Calculated properties

| Crystal | System | Theory | Remark | min E_seg vs. substitutional solute in bulk CuAl2 (E_seg < 0: segregation favored) [eV] |
|---|---|---|---|---|
| Mn substituting Cu at the metastable Σ5 (310)[001] symmetrical tilt grain boundary of θ-CuAl2 | solute coverage of one atom per 0.91 nm² | r2SCAN | not checked against measurements | -0.17 |